* Sc2Mg (Cmcm): vdW-DF-cx ΔE_f -0.03 eV/atom